[r2SCAN meta-GGA] pseudowollastonite-type BaGeO3: bulk modulus = 63 GPa
[r2SCAN meta-GGA] Cu4Sc3Ge4 (Immm, no. 71): imaginary dielectric function ε_2 (interband only) at 3 eV = 18, imaginary dielectric function ε_2 (interband only) at 5 eV = 9.1
[r2SCAN+U] PuRb3Cs2O6 (C2/m, no. 12): electric field gradient V_zz at Cs = 19.6 ×10²¹ V/m², quadrupole asymmetry parameter for cesium = 0.10, magnitude of e²qQ/h at the Cs site = 1.62 MHz, highest pure quadrupole resonance frequency of cesium = 0.347 MHz
[r2SCAN with spin–orbit coupling] CsK2PdF5 (P4/mbm): spin-splitting energy ΔE (VB) = 0.00 meV, VB spin-splitting coefficient α = 0.00 eV Å, spin-splitting energy ΔE (CB) = 0.00 meV, conduction band spin splitting parameter α_c = 0.00 eV Å
[r2SCAN+U+rVV10] Hg3CrO2F6 (R-3m): Cr-projected spin moment magnitude from a calculation with spin-orbit coupling = 1.73 μ_B, total spin mag. moment incl. SO coupling = 2.01 μB per formula unit
[r2SCAN shifted to the HSE06 gap] TiPdO4 (I41md, no. 109): refractive index extrapolated to infinite wavelength = 2.82, ε_inf = 7.96, RI at 589 nm = 3.12, Δn(λ → ∞) = 0.186, Δn at 589 nm = 0.189, direct absorption edge (α = 1 μm⁻¹) = 2.56 eV
[r2SCAN+rVV10] NH4HS2O7 (P21/c, no. 14): 2p-projected electron count per N site in the occupied bands = 4.2, occupied N 2p band centre relative to the VBM = -6.08 eV, 1s-projected electron count per H site in the occupied bands = 0.4, occupied H 1s band centre relative to the VBM = -6.56 eV, 3p-projected electron count per S site in the occupied bands = 1.4, occupied S 3p band centre relative to the VBM = -6.30 eV
[r2SCAN meta-GGA] Hf3Zr6O (Cmc21): density of states at the Fermi level with spin-orbit coupling = 0.54 per eV per atom, spin-orbit-corrected cohesive energy E_coh = 6.04 eV/atom
[r2SCAN meta-GGA] SnTi2Hf (P4/mmm, no. 123): average Bader volume per Hf atom = 19.8 Å³, average Bader volume per Ti atom = 14.4 Å³, average Bader volume per Sn atom = 28.3 Å³
[r2SCAN meta-GGA] Ta6ReTc (I4/mmm): average Bader volume per Ta atom = 16.3 Å³, average Bader volume per Re atom = 20.5 Å³, average Bader volume per Tc atom = 18.1 Å³
[r2SCAN meta-GGA] TiDySi (P4/nmm, no. 129): net magnetisation without the 4f contribution = 0.20 μB per formula unit, non-4f contribution to the magnetisation = 0.038 T, spin polarization P at E_F (%, excl. 4f moments) = 21
[r2SCAN+U] Mn3Tl2F8 (C2/m, no. 12): Mn-projected spin moment magnitude from a calculation with spin-orbit coupling = 4.25 μ_B, total spin mag. moment incl. SO coupling = 14.99 μB per formula unit